Calculated properties

[HSE06] Cs2CdNiF6 [Fm-3m] (remark: not the ground state): net magnetic moment = 0.20 μB/atom
[HSE06] Co2Pd2Ni(110) slab [I4mm], d_slab = 5.5 Å: net magnetic moment = 1.12 μB/atom
[HISS] ScHfRhCo [F-43m]: net magnetic moment = 0.25 μB/atom
[HISS] RhPt2CuNi4 [I4/mmm]: net magnetic moment = 0.59 μB/atom